crystal & case & method & remark & result \\
\hline
amorphous SiO2 with one OH group to six Si (modelled as Si36O75H6) & reaction Si-O + H2S → Si-SH + H-O of one molecule with one Si-O bond, at one 1.59 Å bond picked as typical, with the attacked Si bonded to 4 O, and the leaving O to 2 Si at an angle of 172° to the bond, before the molecule comes & r2SCAN+rVV10 & the glass is a bond-switching model & Bader charge of the attacked Si 3.27 e; Bader charge of the leaving O -1.64 e \\
gaseous AlHCl2 & name: dichlorohydridoaluminium & binary-encounter-Bethe (BEB) theory on G0W0 levels//ωB97X-D3(BJ) & not checked against measurements & total electron-impact ionization cross section at 15 eV 1.23 Å²; total electron-impact ionization cross section at 20 eV 3.88 Å²; total electron-impact ionization cross section at 30 eV 7.21 Å²; total electron-impact ionization cross section at 50 eV 9.59 Å²; total electron-impact ionization cross section at 70 eV 9.86 Å²; total electron-impact ionization cross section at 100 eV 9.31 Å² \\
the second intermediate in the aqueous cleavage of the Si-O bond of Si(OH)2F-OSiH3 (a cluster model of SiO2) by water & 4 further explicit waters, in pure water, associative path; at this point: adduct & ωB97M-V/SMD//B3LYP-D4 & - & Si-O Wiberg bond order (bond to the leaving group) 0.51; intrinsic atomic orbital charge on the central Si 1.91 e; intrinsic atomic orbital charge on the leaving O -0.99 e \\
clean ($\bar{1}$11)-oriented monoclinic HfO$_2$ surface & C atom (in C6H18N3Sn; bonded to 3 H and N; C-N 1.47 Å; one of 5 alike) of the adsorbed product of the step Sn(NMe2)4 → Sn(NMe2)3* + NMe2*, surface coverage 0.76 nm⁻² & r2SCAN ΔSCF on r2SCAN+rVV10 geometries & its lab check passed, but had no case like this; the product may have lower forms & core-level C 1s binding energy (from the vacuum level of the adsorbate-free surface, calibrated to one measured line) 291.17 eV \\